| Formula | System | Functional | Remark | Result |
|---|---|---|---|---|
| C dangling bond (backed by three Si) near the interface of nitrided SiO2 on 4H-SiC(11-20) | 0.7 Å into the 4H-SiC from interface 2, total charge 0, reaction: C• + H2 → C-H + H | LC-ωPBE + transition-state theory with a kT/h prefactor | one path at one site in one model; the same calculation in HSE06 missed its lab check | log10 of the zero-point-corrected forward rate per second (at 125 °C) 5.2; log10 of the zero-point-corrected forward rate per second (at 400 °C) 8.6; log10 of the zero-point-corrected reverse rate per second (at 125 °C) 4.7; log10 of the zero-point-corrected reverse rate per second (at 400 °C) 8.3 |
| Si-centred dangling bond with O₂Si back-bonds near the interface of SiO₂ grown on Si(110) | 1.4 Å into the amorphous SiO2 from interface 1, total charge 0, reaction: Si-H + HF → Si-F + H2 | HSE06 + transition-state theory with a kT/h prefactor | one path at one site in one model; not checked against measurements | log10 of the zero-point-corrected forward rate per second (at 125 °C) -5.0; log10 of the zero-point-corrected forward rate per second (at 400 °C) 2.6 |
| near-interface oxygen vacancy in a-SiO₂/a-InGaZnO₄, structural model 2 | 1.3 Å into the amorphous InGaZnO4 from interface 2, total charge +1, reaction: H in the O vacancy → the vacancy + H on a nearby anion | r²SCAN + transition-state theory with a kT/h prefactor | one path at one site in one model; not checked against measurements | log10 of the zero-point-corrected forward rate per second (at 125 °C) -2.4; log10 of the zero-point-corrected forward rate per second (at 400 °C) 4.1 |
| Si dangling bond with one Ge, one O and one Si neighbour near the interface of HfO₂/SiO₂ on (001)-oriented Si₀.₅Ge₀.₅ strained to Si | 0.7 Å into the Si0.5Ge0.5 from interface 1, the upper (001) face of Si0.5Ge0.5 against SiO2, total charge 0, reaction: Si• + H2O → Si-OH + H | RPBE + transition-state theory with a kT/h prefactor | one path at one site in one model; the released atom ends up bonded, not free; not checked against measurements | log10 of the zero-point-corrected forward rate per second (at 125 °C) -9.6; log10 of the zero-point-corrected forward rate per second (at 400 °C) -0.2 |
| O vacancy near the interface of HfO₂/SiO₂ on Si(001) | 0.8 Å into the amorphous SiO2 from interface 3, the second interface of SiO2 with HfO2, total charge +1, reaction: H in the O vacancy → the vacancy + H on a nearby anion | HISS + transition-state theory with a kT/h prefactor | one path at one site in one model; not checked against measurements | log10 of the zero-point-corrected forward rate per second (at 125 °C) -13.1; log10 of the zero-point-corrected forward rate per second (at 400 °C) -2.3 |
| regular Ga-O bond near the a-HfO₂/a-InGa₃Zn₂O₈ interface | 2.2 Å into the amorphous InGa3Zn2O8 from interface 1, total charge 0, reaction: Ga-O + H2 → Ga-H + H-O | r²SCAN+rVV10 + transition-state theory with a kT/h prefactor | one path at one site in one model; the bonds that change differ from those named; not checked against measurements | log10 of the zero-point-corrected forward rate per second (at 125 °C) -4.1; log10 of the zero-point-corrected forward rate per second (at 400 °C) 3.1; log10 of the zero-point-corrected reverse rate per second (at 125 °C) -2.7; log10 of the zero-point-corrected reverse rate per second (at 400 °C) 3.9 |
| unsaturated Ga bond with As_2O back-bonds near the interface of Al₂O₃ on cation-terminated In₀.₅Ga₀.₅As(001) | 0.5 Å into the In0.5Ga0.5As from interface 1, the upper cation-terminated (001) face of In0.5Ga0.5As against Al2O3, total charge 0, reaction: Ga• + H2O → Ga-OH + H | r²SCAN+rVV10 + transition-state theory with a kT/h prefactor | one path at one site in one model; the released atom ends up bonded, not free; the reactants have a lower arrangement; not checked against measurements | log10 of the zero-point-corrected forward rate per second (at 125 °C) 3.4; log10 of the zero-point-corrected forward rate per second (at 400 °C) 7.5 |
| an N dangling bond (backed by two Si) near the interface of nitrided SiO2 on Si0.75Ge0.25(110) strained to Si | 0.3 Å into the amorphous SiO2 from interface 2, total charge 0, reaction: N• + H2 → N-H + H | HSE06 + transition-state theory with a kT/h prefactor | one path at one site in one model; the released atom ends up bonded, not free; the reactants have a lower arrangement; not checked against measurements | log10 of the zero-point-corrected forward rate per second (at 125 °C) 7.2; log10 of the zero-point-corrected forward rate per second (at 400 °C) 9.8 |
| a-Al₂O₃/a-InGaZn₄O₇ interface with a nearby oxygen vacancy | 1.4 Å into the amorphous InGaZn4O7 from interface 2, total charge 0, reaction: the O vacancy + H2 → 2 H on its cations | HSE06 + transition-state theory with a kT/h prefactor | one path at one site in one model; the reactants have a lower arrangement; not checked against measurements | log10 of the zero-point-corrected forward rate per second (at 125 °C) 7.5; log10 of the zero-point-corrected forward rate per second (at 400 °C) 10.0 |
| three-Ga-backed As dangling-bond trap near the HfO₂-on-GaAs(110) interface | 1.2 Å into the GaAs from interface 2, the lower (110) face of GaAs against HfO2, total charge 0, reaction: As• + H2 → As-H + H | HISS + transition-state theory with a kT/h prefactor | one path at one site in one model; the dangling bond's spin starts on another atom; the released atom ends up bonded, not free; not checked against measurements | log10 of the zero-point-corrected forward rate per second (at 125 °C) 2.4; log10 of the zero-point-corrected forward rate per second (at 400 °C) 6.9; log10 of the zero-point-corrected reverse rate per second (at 125 °C) 0.8; log10 of the zero-point-corrected reverse rate per second (at 400 °C) 6.0 |
| an O vacancy near the interface of amorphous Al2O3 on amorphous InGa3Zn2O8 | 1.1 Å into the amorphous InGa3Zn2O8 from interface 1, total charge +1, reaction: H in the O vacancy → the vacancy + H on a nearby anion | HSE06 + transition-state theory with a kT/h prefactor | one path at one site in one model; not checked against measurements | log10 of the zero-point-corrected forward rate per second (at 125 °C) -2.3; log10 of the zero-point-corrected forward rate per second (at 400 °C) 4.1; log10 of the zero-point-corrected reverse rate per second (at 125 °C) 5.9; log10 of the zero-point-corrected reverse rate per second (at 400 °C) 9.0 |
| N(Si)2 dangling-bond defect near the interfaces of Si₃N₄ with the polar faces of Al₀.₂₅Ga₀.₇₅N | 2.4 Å into the amorphous Si3N4 from interface 2, the N face, (000-1), of Al0.25Ga0.75N against Si3N4, total charge 0, reaction: N• + H2 → N-H + H | HISS + transition-state theory with a kT/h prefactor | one path at one site in one model; the released atom ends up bonded, not free; not checked against measurements | log10 of the zero-point-corrected forward rate per second (at 125 °C) 1.5; log10 of the zero-point-corrected forward rate per second (at 400 °C) 6.4 |
| host-network oxygen near the interface of a-In₂O₃ covered by a-HfO₂ | 5.5 Å into the amorphous HfO2 from interface 2, total charge +1, reaction: O-H → H on another O, sought towards the channel's middle | HISS + transition-state theory with a kT/h prefactor | one path at one site in one model; the reactants have a lower arrangement; not checked against measurements | log10 of the zero-point-corrected forward rate per second (at 125 °C) 10.5; log10 of the zero-point-corrected forward rate per second (at 400 °C) 11.7 |
| missing oxygen atom near the interface of o-Hf₀.₅Zr₀.₅O₂(100) on a-SiO₂ | 1.8 Å into the amorphous SiO2 from interface 1, total charge 0, reaction: Si-Si + H2O → Si-OH + H-Si | r²SCAN + transition-state theory with a kT/h prefactor | one path at one site in one model; the bonds that change differ from those named; not checked against measurements | log10 of the zero-point-corrected forward rate per second (at 125 °C) -12.2; log10 of the zero-point-corrected forward rate per second (at 400 °C) -1.7; log10 of the zero-point-corrected reverse rate per second (at 125 °C) -9.0; log10 of the zero-point-corrected reverse rate per second (at 400 °C) 0.2 |
| dangling orbital on nitrogen back-bonded to one Al and two Ga atoms close to where Al₂O₃ meets the Al₀.₂₅Ga₀.₇₅N(0001) surface | 1.1 Å into the Al0.25Ga0.75N from interface 2, the N face, (000-1), of Al0.25Ga0.75N against Al2O3, total charge 0, reaction: N-H + H′2 → N-H′ + HH′ | RPBE + transition-state theory with a kT/h prefactor | one path at one site in one model; not checked against measurements | log10 of the zero-point-corrected forward rate per second (at 125 °C) -15.9; log10 of the zero-point-corrected forward rate per second (at 400 °C) -3.9; log10 of the zero-point-corrected reverse rate per second (at 125 °C) -16.0; log10 of the zero-point-corrected reverse rate per second (at 400 °C) -3.9 |
| O vacancy close to the Si(001)/Si₄O₅N₂ interface | 4.7 Å into the amorphous Si4O5N2 from interface 1, total charge 0, reaction: among the atoms of Si-Si + H2, a step that breaks H-H and forms Si-H and Si-H | r²SCAN + transition-state theory with a kT/h prefactor | one path at one site in one model; a more direct path may be much lower; may include a change elsewhere in the stack; not checked against measurements | log10 of the zero-point-corrected forward rate per second (at 125 °C) -2.1; log10 of the zero-point-corrected forward rate per second (at 400 °C) 4.3; log10 of the zero-point-corrected reverse rate per second (at 125 °C) -34.0; log10 of the zero-point-corrected reverse rate per second (at 400 °C) -14.6 |
| •N≡Ga3 center near the Si₃N₄ interface with polar GaN surfaces | 1.0 Å into the GaN from interface 2, the N face, (000-1), of GaN against Si3N4, total charge 0, reaction: among the atoms of N• + H2, a step that breaks N-Si and forms N-H and Si-N | r²SCAN+rVV10 + transition-state theory with a kT/h prefactor | one path at one site in one model; a more direct path may be much lower; not checked against measurements | log10 of the zero-point-corrected forward rate per second (at 125 °C) -0.8; log10 of the zero-point-corrected forward rate per second (at 400 °C) 5.0 |
| a-HfO₂/a-In₃GaZn₂O₈ interface with a nearby oxygen vacancy | 2.9 Å into the amorphous In3GaZn2O8 from interface 1, total charge 0, reaction: the O vacancy + H2 → 2 H on its cations | HISS + transition-state theory with a kT/h prefactor | one path at one site in one model; the reactants have a lower arrangement; not checked against measurements | log10 of the zero-point-corrected forward rate per second (at 125 °C) -0.3; log10 of the zero-point-corrected forward rate per second (at 400 °C) 5.3 |
| In dangling bond (backed by two As and two O) near the interface of Al2O3 on In-terminated InAs(001) | 1.0 Å into the InAs from interface 1, the upper cation-terminated (001) face of InAs against Al2O3, total charge 0, reaction: In• + H2 → In-H + H | RPBE + transition-state theory with a kT/h prefactor | one path at one site in one model; the released atom ends up bonded, not free; may include a change elsewhere in the stack; a carrier stays in the bands, so the reacting atoms have another charge; not checked against measurements | log10 of the zero-point-corrected forward rate per second (at 125 °C) -12.7; log10 of the zero-point-corrected forward rate per second (at 400 °C) -2.0; log10 of the zero-point-corrected reverse rate per second (at 125 °C) 7.5; log10 of the zero-point-corrected reverse rate per second (at 400 °C) 9.9 |
| a regular O atom near the interface of amorphous HfO2 on amorphous InGaZnO4 | 0.9 Å into the amorphous InGaZnO4 from interface 2, total charge +1, reaction: O-H → H on another O, sought towards the channel's middle | HSE06 + transition-state theory with a kT/h prefactor | one path at one site in one model; not checked against measurements | log10 of the zero-point-corrected forward rate per second (at 125 °C) 2.1; log10 of the zero-point-corrected forward rate per second (at 400 °C) 6.7; log10 of the zero-point-corrected reverse rate per second (at 125 °C) 4.4; log10 of the zero-point-corrected reverse rate per second (at 400 °C) 8.1 |
| a Si dangling bond (backed by two Ge and one Si) near the interface of HfO2/SiO2 on Si0.75Ge0.25(001) strained to Si | 0.6 Å into the Si0.75Ge0.25 from interface 4, the lower (001) face of Si0.75Ge0.25 against SiO2, total charge 0, reaction: Si-H → bare Si + H in a nearby bond | r²SCAN + transition-state theory with a kT/h prefactor | one path at one site in one model; the same calculation in HSE06 missed its lab check | log10 of the zero-point-corrected forward rate per second (at 125 °C) -18.1; log10 of the zero-point-corrected forward rate per second (at 400 °C) -5.2; log10 of the zero-point-corrected reverse rate per second (at 125 °C) 3.4; log10 of the zero-point-corrected reverse rate per second (at 400 °C) 7.5 |
| regular In-O bond near the interface of amorphous Al₂O₃ on bixbyite In₂O₃(001) | 0.3 Å into the amorphous Al2O3 from interface 1, total charge 0, reaction: In-O + H2 → In-H + H-O | HISS + transition-state theory with a kT/h prefactor | one path at one site in one model; the bonds that change differ from those named; not checked against measurements | log10 of the zero-point-corrected forward rate per second (at 125 °C) 9.7; log10 of the zero-point-corrected forward rate per second (at 400 °C) 11.2 |
| regular Ga-O bond near the a-Al₂O₃/a-In₃GaZn₂O₈ interface | 0.4 Å into the amorphous Al2O3 from interface 1, total charge 0, reaction: Ga-O + H2O → Ga-OH + H-O | r²SCAN + transition-state theory with a kT/h prefactor | one path at one site in one model; may include a change elsewhere in the stack; not checked against measurements | log10 of the zero-point-corrected forward rate per second (at 125 °C) 2.6; log10 of the zero-point-corrected forward rate per second (at 400 °C) 7.0 |
| Si3≡Si• dangling bond near the Si₂N₂O/Si(001) interface | 1.0 Å into the Si from interface 2, total charge 0, reaction: Si• + HF → Si-F + H | LC-ωPBE + transition-state theory with a kT/h prefactor | one path at one site in one model; a route with other bond changes is lower; the released atom ends up bonded, not free; an end point may not be fully relaxed; not checked against measurements | log10 of the zero-point-corrected forward rate per second (at 125 °C) 0.1; log10 of the zero-point-corrected forward rate per second (at 400 °C) 5.6; log10 of the zero-point-corrected reverse rate per second (at 125 °C) -8.1; log10 of the zero-point-corrected reverse rate per second (at 400 °C) 0.7 |
| Si₂Ge≡Ge• centre near the SiO₂/relaxed Si₀.₅Ge₀.₅(001) interface | 0.9 Å into the Si0.5Ge0.5 from interface 1, total charge 0, reaction: Ge• + H2 → Ge-H + H | RPBE + transition-state theory with a kT/h prefactor | one path at one site in one model; the released atom ends up bonded, not free; the same calculation in HSE06 missed its lab check | log10 of the zero-point-corrected forward rate per second (at 125 °C) -5.7; log10 of the zero-point-corrected forward rate per second (at 400 °C) 2.2; log10 of the zero-point-corrected reverse rate per second (at 125 °C) 0.0; log10 of the zero-point-corrected reverse rate per second (at 400 °C) 5.5 |
| near-interface trivalent silicon (two Si back bonds, one O back bond), Hf₀.₅Zr₀.₅O₂/SiO₂ bilayer on Si(001) | 0.5 Å into the Si from interface 4, the lower (001) face of Si against SiO2, total charge 0, reaction: Si• + H2 → Si-H + H | LC-ωPBE + transition-state theory with a kT/h prefactor | one path at one site in one model; the released atom ends up bonded, not free; the same calculation in HSE06 missed its lab check | log10 of the zero-point-corrected forward rate per second (at 125 °C) 2.9; log10 of the zero-point-corrected forward rate per second (at 400 °C) 7.2; log10 of the zero-point-corrected reverse rate per second (at 125 °C) -3.0; log10 of the zero-point-corrected reverse rate per second (at 400 °C) 3.7 |